Computed values

Q: What does r2SCAN+rVV10 give for 4H-SnS2 [P63mc]?
A: The average volume per atom is 23.1 A^3/atom.

Q: What does r2SCAN+rVV10 give for chalcopyrite AuInTe2?
A: The average volume per atom is 32.8 A^3/atom.